| Crystal | Symmetry | System | Method | Net spin on the atom (in its Voronoi cell) [electrons] |
|---|---|---|---|---|
| diamond cubic silicon | Fd-3m | vacancy–F defect pair (v_Si–F_i), charge 0, spin 1/2, about Cs symmetry, nucleus: Si with 4 Si at 2.35 to 2.36 Å, 3.72 Å from the atom with the most spin | PBEsol on HSE06 geometries | 0.037 |